We ran transition-state theory on r2SCAN+rVV10 (no better than guessing on published processes) on the initial uptake of dicarbonyl(cyclopentadienyl)cobalt with no inhibitor on clean TiN(100) vs. a-SiO2 with 4.1 OH/nm² (10 Pa precursor partial pressure) (remark: this method missed its lab check on sticking probabilities; first steps on ideal surfaces, not a film's selectivity; one patch of a glass that a learned potential made; the slab has a lower form; this approach missed its lab check on selectivity; uptake on SiO2 may be too low; uptake on TiN(100) may be too high) and found that its log10 of the uptake rate on TiN(100) over that on SiO2 (150 °C) is 17.9, its log10 of the uptake rate on TiN(100) over that on SiO2 (250 °C) is 15.4 and its log10 of the uptake rate on TiN(100) over that on SiO2 (350 °C) is 13.6.